Computed values

According to r2SCAN+rVV10 with HSE06 band edges, a missing Te atom in CdSTe4Zn4 (Imm2) (site 4d at 0 0.1 0.3, in the growth that favours it most) has a defect formation energy with E_F halfway between the VBM and CBM of 2.07 eV.
At the r2SCAN with HSE06 band edges level, a missing Ag atom in silver tantalate (AgTaO3) (R-3c) (in equilibrium with the phases into which the crystal would decompose) (remark: further charges may be stable) shows a defect formation energy with E_F halfway between the VBM and CBM of -0.06 eV.
According to r2SCAN with HSE06 band edges, Mg vacancy in MgHgSi2P4 (I-4) (in the growth that favours it most) (remark: further charges may be stable) has a defect formation energy with E_F halfway between the VBM and CBM of 1.76 eV.
According to r2SCAN+rVV10 with HSE06 band edges, F on Se's site in Zn3TeSe2 (Cc) (site 4a at 0.39 0.25 0.63, in the growth that favours it most) has a defect formation energy with E_F halfway between the VBM and CBM of 1.47 eV.
According to r2SCAN with HSE06 band edges, Zn on Ag's site in AgZn3InS5 (P1) (site 1a at 0.5 0.52 0.6, in the growth that favours it most) has a defect formation energy with E_F halfway between the VBM and CBM of 0.12 eV.
According to r2SCAN with HSE06 band edges, interstitial Cu in Mo2O11P2 (Pnma) (in the growth that favours it most) (remark: further charges may be stable) has a defect formation energy with E_F halfway between the VBM and CBM of 0.32 eV.
At the r2SCAN with HSE06 band edges level, interstitial H in BaSrZn2O2Se2 (P3m1) (in the growth that favours it most) shows a defect formation energy with E_F halfway between the VBM and CBM of 0.76 eV.
At the r2SCAN with HSE06 band edges level, an O self-interstitial in cristobalite-type boron arsenate (I-4) (in the growth that favours it most) shows a defect formation energy with E_F halfway between the VBM and CBM of 3.58 eV.
According to r2SCAN+rVV10 with HSE06 band edges, Al-site Mg in CuAu-ordered AlAs2In (P-4m2) (in the growth that favours it most) has a defect formation energy with E_F halfway between the VBM and CBM of 0.22 eV.
At the r2SCAN with HSE06 band edges level, Sn-site Ga in gamma-tin nitride (site 8a at 0.12 0.12 0.12, in equilibrium with the phases into which the crystal would decompose) shows a defect formation energy with E_F halfway between the VBM and CBM of 2.03 eV.
At the r2SCAN with HSE06 band edges level, S on Ge's site in Ag2BeGeS4 (I-4) (in the growth that favours it most) shows a defect formation energy with E_F halfway between the VBM and CBM of 2.59 eV.
According to r2SCAN with HSE06 band edges, Mg-site Li in HfMg2O4 (C2/m) (in the growth that favours it most) (remark: further charges may be stable) has a defect formation energy with E_F halfway between the VBM and CBM of -0.01 eV.
According to r2SCAN+rVV10 with HSE06 band edges, interstitial H in rock-salt strontium telluride (Fm-3m) (in the growth that favours it most) (remark: further charges may be stable) has a defect formation energy with E_F halfway between the VBM and CBM of 2.22 eV.
At the r2SCAN with HSE06 band edges level, interstitial Mg in Mg3HgS4 (Pmn21) (in the growth that favours it most) (remark: further charges may be stable) shows a defect formation energy with E_F halfway between the VBM and CBM of 1.89 eV.
At the r2SCAN with HSE06 band edges level, As-site P in skutterudite iridium triarsenide (in the growth that favours it most) shows a defect formation energy with E_F halfway between the VBM and CBM of 0.15 eV.
According to r2SCAN+rVV10 with HSE06 band edges, a missing Cd atom in Cd2MgTe3 (Cc) (site 4a at 0.0 0.25 0.5, in the growth that favours it most) (remark: further charges may be stable) has a defect formation energy with E_F halfway between the VBM and CBM of 1.35 eV.
According to r2SCAN with HSE06 band edges, F on Se's site in AgZn2AlSe4 (I-42m) (in the growth that favours it most) has a defect formation energy with E_F halfway between the VBM and CBM of 1.84 eV.
According to r2SCAN with HSE06 band edges, O-site N in CaO8V2Zr (I-4m2) (site 8i at 0.2 0 0.66, in the growth that favours it most) (remark: further charges may be stable) has a defect formation energy with E_F halfway between the VBM and CBM of 3.89 eV.
According to r2SCAN+rVV10 with HSE06 band edges, a missing S atom in Bi2SSe2 (Pnma) (in the growth that favours it most) has a defect formation energy with E_F halfway between the VBM and CBM of 0.27 eV.
According to r2SCAN with HSE06 band edges, interstitial S in Cd4BeS5 (I-4) (in the growth that favours it most) has a defect formation energy with E_F halfway between the VBM and CBM of 1.88 eV.
According to r2SCAN with HSE06 band edges, a Sn self-interstitial in Ba2Sn (Pnma) (in the growth that favours it most) (remark: further charges may be stable) has a defect formation energy with E_F halfway between the VBM and CBM of 1.70 eV.
According to r2SCAN with HSE06 band edges, an O self-interstitial in O9P2Sr2Ti (Cc) (in the growth that favours it most) has a defect formation energy with E_F halfway between the VBM and CBM of 2.86 eV.
At the r2SCAN with HSE06 band edges level, interstitial Ba in BaSi7P10 (P1) (in the growth that favours it most) (remark: further charges may be stable) shows a defect formation energy with E_F halfway between the VBM and CBM of 3.69 eV.
At the r2SCAN with HSE06 band edges level, a missing O atom in AlB6O18Sr6Y (R-3) (site 18f at 0.01 0.26 0.2, in the growth that favours it most) shows a defect formation energy with E_F halfway between the VBM and CBM of 1.31 eV.
According to r2SCAN+rVV10 with HSE06 band edges, a missing Cd atom in CdTe2Zn (Cm) (site 2a at 0.24 0 0.91, in the growth that favours it most) (remark: further charges may be stable) has a defect formation energy with E_F halfway between the VBM and CBM of 0.63 eV.
At the r2SCAN with HSE06 band edges level, a missing Cu atom in lanthanum copper oxysulfide (LaCuOS) (P4/nmm) (in the growth that favours it most) shows a defect formation energy with E_F halfway between the VBM and CBM of -0.76 eV.
According to r2SCAN+rVV10 with HSE06 band edges, interstitial H in AgIn2SbTe2 (Cmc2_1) (in the growth that favours it most) (remark: further charges may be stable) has a defect formation energy with E_F halfway between the VBM and CBM of 1.20 eV.
At the r2SCAN with HSE06 band edges level, a missing O atom in CaFe2O4-type magnesium aluminate (site 4c at 0.09 0.25 0.57, in the growth that favours it most) (remark: further charges may be stable) shows a defect formation energy with E_F halfway between the VBM and CBM of 0.21 eV.
At the r2SCAN+rVV10 with HSE06 band edges level, Y-site Cr in AlBa2Se5Y (P-1) (in the growth that favours it most) (remark: further charges may be stable) shows a defect formation energy with E_F halfway between the VBM and CBM of 0.66 eV.
According to r2SCAN+rVV10 with HSE06 band edges, a S-on-Al antisite in magnesium thioaluminate (MgAl2S4) (R-3m) (in the growth that favours it most) has a defect formation energy with E_F halfway between the VBM and CBM of 1.11 eV.
At the r2SCAN with HSE06 band edges level, N on O's site in SrBe3O4 (P-62c) (site 6g at 0.33 0 0, in the growth that favours it most) shows a defect formation energy with E_F halfway between the VBM and CBM of 1.92 eV.
According to r2SCAN with HSE06 band edges, Th-site Y in thorium oxyselenide (ThOSe) (P4/nmm) (in the growth that favours it most) has a defect formation energy with E_F halfway between the VBM and CBM of -0.06 eV.